compound & symmetry & case & theory & remark & result \\
\hline
gas-phase dissociation GeCl2(OiPr) → GeCl(OiPr) + Cl & - & - & CCSD(T)//ωB97X-D3(BJ) & not checked against measurements & 0 K bond dissociation energy 1.79 eV \\
protonolysis reaction Mo(NH$_2$)$_3$Cl$_2$(g) + NH$_3$(g) → Mo(NH$_2$)$_4$Cl(g) + HCl(g) & - & - & PBE0-D3(BJ)//ωB97X-D3(BJ) & the same calculation in ωB97M-V missed its lab check on transition metals' reaction enthalpies & Δ$_r$H(298 K) 79.1 kJ mol⁻¹ \\
F⁻-induced cleavage of the Si-C bond of Si(OH)$_3$-C$_6$H$_5$ in water (cluster model of an as-deposited or plasma-treated low-k film) & - & with 3 extra explicit water molecules and 1 M etchant, via an associative route & B3LYP-D4/C-PCM & this method missed its lab check & free-energy increase ΔG at 25 °C between the two states identified by ωB97M-V as setting the barrier 157.6 kJ mol⁻¹ \\
the gas-phase protolysis Ta(OH)2I3 + H2O → Ta(OH)3I2 + HI & - & - & CCSD(T)//ωB97X-D3(BJ) & the same calculation in ωB97M-V missed its lab check on transition metals' reaction enthalpies & Δ$_r$H(298 K) -5.6 kJ mol⁻¹ \\
rock-salt zirconium mononitride & - & In–vacancy defect pair (In$_{Zr}$–Va$_{Zr}$), lowest-energy state along the hop path & RPBE & a rival form or path lies close; not checked against measurements & V$_{rel}$ -0.9 Å³ \\
Sn on Zn's site near the interface of amorphous Al2O3 on amorphous InGaZn4O7 & - & 1.4 Å into the amorphous InGaZn4O7 from interface 2, at a site bonded to 4 O & DFT-HSE06 & one site in one model & net spin moment of the cell at charge 0 0.00 μ_B; nearest-neighbour distance of the Sn atom (Sn–O), q = 0 2.095 Å; q$_{IAO}$(Sn), charge state 0 1.11 e \\
monoclinic zirconium oxide & P2$_1$/c, #14 & substitutional As impurity at the O site, on O bonded to 3 Zr at 2.09 Å on average, magnetization 0 μB per cell at charge +7 and 1 μB per cell at charge +6 & DFT-HSE06 & it has rearranged away from the named sites; one charge is never the lowest (negative U); an unsure charge correction & (7+/6+) thermodynamic transition level above the valence band edge 2.45 eV; (7+/6+) thermodynamic transition level below the conduction band edge 2.84 eV \\
gaseous GeCl(NH2) & - & name: amidochlorogermanium & binary-encounter-Bethe (BEB) theory on G0W0 levels//ωB97X-D3(BJ) & not checked against measurements & total electron impact ionisation cross-section at 100 eV 9.49 Å²; total electron impact ionisation cross-section at 200 eV 7.22 Å²; total electron impact ionisation cross-section at 500 eV 4.10 Å²; total electron impact ionisation cross-section at 1000 eV 2.45 Å² \\
V_O near the interface of orthorhombic HfO$_2$ with its (100) face on amorphous SiO$_2$ & - & d = 4.6 Å from interface 2 into a-SiO$_2$, local coordination 2 × Si & DFT-HSE06 & one site in one model; a metastable level; this method missed its lab check & defect charge transition energy (+1/0) above the valence band edge of orthorhombic HfO$_2$ 0.74 eV; (+1/0) thermodynamic charge transition level referenced to the conduction-band minimum of orthorhombic HfO$_2$, positive downward 5.29 eV; defect level (+1/0) above E$_V$ of a-SiO$_2$ 1.24 eV; separation between the amorphous SiO$_2$ conduction-band edge and the +1/0 trap level, E$_C$ − E$_t$ 6.24 eV \\
reaction CoCp(CO)2(g) + 12 H2O(g) → Co(s) + 7 CO2(g) + 29/2 H2(g) & - & - & ωB97M-V with measured sublimation enthalpies & this method missed its lab check & enthalpy of reaction at 298 K 2.65 eV \\
aqueous-phase ligand exchange between [Pt(NH$_3$)(OH)$_4$(H$_2$O)] and NH$_3$ yielding [Pt(NH$_3$)$_2$(OH)$_4$] + H$_2$O & - & - & PBE0-D3(BJ)/SMD//B3LYP-D4 with no outer waters & not checked against measurements, and ωB97M-V/SMD's mean absolute error on binding constants is 9.3 log units & logarithmic equilibrium constant log K at 25 °C 13.6 \\
hydroxylated monoclinic HfO2(-111), with 2.3 terminal OH, 2.3 bridging OH and 2.3 H2O per nm² & - & reaction O-H* + GaMe3 → O-GaMe2* + CH4 (first ligand exchange), 1.31 nm² cell & r2SCAN+rVV10 & - & Ga-O internuclear distance across the new bond in the optimized product structure 1.93 Å \\
Zr$_2$Al$_2$O$_7$ (amorphous) & - & reaction Zr-O + H2 → Zr-H + H-O of one molecule with one Zr-O bond, one representative bond of length 2.21 Å between the attacked Zr (bound to 7 O) and the departing O (bound to 2 Al and 1 Zr, at 97° and 139° to the bond) & transition-state theory on r2SCAN+rVV10 & not checked against measurements; a learned potential made the glass; may be several orders of magnitude too high; the search is unsure in glasses with a metal; includes the molecule's move from another atom, where it may react more easily; rough, as the saddle's unstable mode wasn't resolved; the attacked bond doesn't fully break; a higher saddle may lie on the way; no tunnelling or back reaction & base-10 logarithm of the unimolecular rate constant in s⁻¹ for reaction of the pre-reactive complex at 25 °C -10.2 \\
cod adsorbed on Al/Cu-terminated θ-CuAl2(101) & - & cod: 1,5-cyclooctadiene & optB88-vdW//rev-vdW-DF2 & the same calculation in rev-vdW-DF2 missed its lab check & adsorption energy (negative values indicate binding) -0.77 eV; formation energy referenced to gas-phase CH$_4$ and H$_2$ 7.35 eV \\
a-InGaZnO$_4$ with 6.9 surface OH sites per nm² & - & band of the O-H stretch of hydrogen-bonded OH bonded to Ga and In (the lower in wavenumber of 2 such; one mode per cell) at the reacting site after the step O-H* + MoO2Cl2 → O-MoO2Cl* + HCl, 1.2 nm² surface cell & r2SCAN+rVV10 & such values missed their lab check in r2SCAN+rVV10; one small patch, and a learned potential made the glass; the product may have lower forms & ν̃_harm 3275 1/cm; harmonic wavenumber after deuteration (H → D) 2391 1/cm \\
Rh & Fm-3m & free-standing 3.08 nm thick (111) film, 14 atomic layers, with 8 H atoms/nm² adsorbed in an ordered layer on the top face, 300 K, current along [10-1] & PBEsol on rescaled r2SCAN geometries & not checked against measurements; functionals differ widely on its moments & width-normalised ballistic conductance for a chemical potential shift of -0.2 eV 68.8 G₀/nm; width-normalised ballistic conductance for a chemical potential shift of -0.1 eV 68.2 G₀/nm; width-normalised ballistic conductance for a chemical potential shift of +0.1 eV 66.0 G₀/nm; width-normalised ballistic conductance for a chemical potential shift of +0.2 eV 67.3 G₀/nm \\
H-terminated Si(100)-(2×1) with one H per dimer atom & - & reaction Si-H* + Ni(acac)2 → Si-Ni(acac)* + Hacac (ligand exchange on a hydrogen-ended surface), 1.18 nm² supercell & RPBE//r2SCAN+rVV10 & not checked against measurements; a structure isn't fully relaxed; crowded by its periodic images & activation energy from the adsorbed state 1.43 eV; transition-state energy relative to the separated reactants 1.88 eV; reverse barrier from the adsorbed products 0.64 eV \\
the reaction ScBr3* → ScBr2* + Br* on Al/Sc-terminated Al3Sc(111) precovered with 16.4 Al per nm² & - & 1.16 nm² cell & harmonic transition-state theory on rev-vdW-DF2 & this method missed its lab check on clean surfaces' barriers; the surface itself rearranges; the barrier may be too high, as the path starts above the reactants' lowest state; may be too fast, as any rise to the separated fragments isn't counted & log10 of the forward rate constant in s⁻¹ at 200 °C 1.6; log10 of the forward rate constant in s⁻¹ at 300 °C 3.6; log10 of the forward rate constant in s⁻¹ at 400 °C 4.9 \\
O vacancy near the interface of Hf$_{0.5}$Zr$_{0.5}$O$_2$ on SiO$_2$ on Si(001) & - & d = 0.9 Å on the amorphous Hf$_{0.5}$Zr$_{0.5}$O$_2$ side of interface 3 (second SiO$_2$/Hf$_{0.5}$Zr$_{0.5}$O$_2$ interface), bonded to 1 Si and 2 Zr & DFT-r2SCAN & one site in one model; one charge is only metastable; the same calculation in HSE06 missed its lab check & thermodynamic transition level ε(+1/0) relative to the Si valence band maximum -0.57 eV \\
an extra La atom in amorphous HfSiO4 & - & mean over cells' lowest sites & DD-PBE0 on r2SCAN geometries & not checked against measurements; a learned potential made the glass; a charge between them is left out, as it didn't stay on the guest & (3+/+) thermodynamic transition level above the valence band edge 5.06 eV \\
gas-phase dissociation MgPhCl → MgPh + Cl & - & - & B2GP-PLYP-D3(BJ)//ωB97X-D3(BJ) & not checked against measurements & 0 K bond dissociation energy 4.76 eV \\
bare (1$\bar{1}$02)-oriented α-Al$_2$O$_3$ surface & - & etch step (*Cl)2(*O)2AlCl → the surface without it + AlCl3(g) (AlCl3 leaving; once the site has reacted with 3 HCl), cell area 1.22 nm² & rev-vdW-DF2//r2SCAN+rVV10 & not checked against measurements; a lower path may exist; other bonds change too; the products lie above the transition state; the saddle covers only part of the step & effective activation energy E$_a$,eff (largest rise from any state to any subsequent state, desorption included) 2.71 eV \\
gaseous EtCp & - & name: ethylcyclopentadienyl radical & G0W0@ωB97X-D3(BJ)//ωB97X-D3(BJ) & not checked against measurements & E$_B$ of occupied level 13 (numbered from the HOMO, degenerate levels grouped) 16.7 eV; E$_B$ of occupied level 14 (numbered from the HOMO, degenerate levels grouped) 17.4 eV; E$_B$ of occupied level 15 (numbered from the HOMO, degenerate levels grouped) 17.9 eV; E$_B$ of occupied level 16 (numbered from the HOMO, degenerate levels grouped) 20.4 eV; E$_B$ of occupied level 17 (numbered from the HOMO, degenerate levels grouped) 22.2 eV; E$_B$ of occupied level 18 (numbered from the HOMO, degenerate levels grouped) 22.5 eV \\
a-In-Ga-Zn-O (In:Ga:Zn = 2:1:2) containing an O_i defect & - & at a site where it rests at charge 0 as a peroxide ion, with O bonded to Zn at 2.10 Å, In at 2.20 Å, In at 2.23 Å, and O bonded to In at 2.30 Å, In at 2.41 Å, In at 2.44 Å & DFT-HSE06 & a learned potential made the glass; not checked against measurements, and a related check on crystals missed; the RPA puts such levels lower in energy; one site in one model & (0/2−) thermodynamic transition level below the conduction band edge 0.91 eV \\
clean Pt(111) single-crystal surface & - & ordered monolayer of the carboxylic acid C12H24O3 (R-COOH → RCOO* + ½ H2, R = 11-hydroxyundecyl), packing density 3.75 molecules/nm², 1 per supercell & rev-vdW-DF2 & this kind of calculation missed its lab check; such changes were mostly too negative & change in work function after coating (Δφ) -1.70 eV \\
Sc substituting for Al at the coincidence interface of Al3Sc(111) with Ru(0001) & - & one antisite atom per 0.87 nm², matched at 3:13 surface cells, rotated by 16.1°, Ru strained by 2.7% and 2.7% & RPBE & the same calculation in r2SCAN missed its lab check; an idealized interface, with no sites tried inside the Ru; the conductor would break within itself first & Rice-Wang change in the work of separation per antisite atom, antisite on the Ru fracture surface (negative if embrittling) -0.34 eV \\
bare GaN(10-10) & - & F atom (bonded to Xe) of intact adsorbed XeF2, coverage 1.01 per nm² & r2SCAN ΔSCF on r2SCAN+rVV10 geometries & not checked against measurements; at best metastable, as a reacted form is lower & initial-state contribution to the F 1s core-level shift relative to F bonded to Xe in gas-phase XeF$_2$ 0.68 eV \\
alpha-quartz germanium oxide & - & Zn$_{i}$ migration, path: the lowest for long-range travel along one line, charge +2 & DFT-r2SCAN & not checked against measurements & migration energy ΔE$_m$ 0.19 eV \\
near-interface oxygen vacancy in the a-Al$_2$O$_3$/SnO(001) stack & - & d = 2.6 Å from interface 2 into a-Al$_2$O$_3$, local coordination 3 × Al & HSE06+D3(BJ) & one site in one model; one charge is only metastable; this method missed its lab check & +1/0 trap level above the SnO valence band edge -0.24 eV; E$_c$ − E(+1/0), SnO 0.49 eV; defect level (+1/0) above E$_V$ of a-Al$_2$O$_3$ 3.12 eV; separation between the amorphous Al$_2$O$_3$ conduction-band edge and the +1/0 trap level, E$_C$ − E$_t$ 2.32 eV \\
adsorbate-free (111) surface of CoSi$_2$ with Si/Co/Si as its top three atomic layers & - & Mo atom (bonded to 5 Cl, and to Si and Co of the surface) of intact adsorbed MoCl5, surface concentration Γ = 0.91 nm⁻² & RPBE ΔSCF on r2SCAN+rVV10 geometries & not checked against measurements; at best metastable, as a reacted form is lower; about the mean of a spin-split line; less sure for a transition metal in a compound & vacuum-referenced Mo 3d5/2 binding-energy shift from Mo bonded to 6 C in gas-phase molybdenum hexacarbonyl (using the adsorbate-free surface's work function) -1.43 eV \\
CaMgSi$_2$O$_6$ (amorphous) & - & reaction Si-O + HF → Si-F + H-O of one molecule with one Si-O bond, one site chosen for a low-lying TS, bond length 1.6 Å, attacked Si neighbors: 4 O, leaving O neighbors: 1 Si + 2 Ca, angles to the bond: 94°, 134° & PBE0-D3(BJ) on r2SCAN+rVV10 geometries & the same calculation in r2SCAN+rVV10 missed its lab check on reaction energies; a learned potential made the glass; other bonds change too; the search is unsure in glasses with a metal; the attacked bond doesn't fully break & energy change on reaction, starting from the free gas and the gas-free glass (negative when favoured) -0.39 eV \\
monoclinic gallia & - & Zr–O defect pair (Zr$_{Ga}$–O$_{i}$), charge 0, spin 1/2, on the Ga site with 6 O at a mean 2.00 Å, about C1 symmetry, nucleus: Ga with 4 O at 1.83 to 1.89 Å, 2.38 Å from the atom with the most spin & PBEsol on HSE06 geometries & this charge is never the stable one; the isotropic part lacks core polarization & isotropic hf interaction constant a of ⁶⁹Ga -31.7 MHz; axial hyperfine coupling constant b of ⁶⁹Ga (with A∥ = a + 2b) -0.56 MHz \\